Calculated properties

| crystal | space group | theory | hole mass (harmonic mean over directions) [m_e] | highest zone-centre vibration of the computed cell [cm⁻¹] | energy of mixing from KGaGeS4 and KGaGeSe4 in the I-4 structure [meV/atom] |
|---|---|---|---|---|---|
| KGaGeSe$_{2}$S$_{2}$ | C2, #5 | DFT-r2SCAN | 1.659 | 381.1 | 2.983 |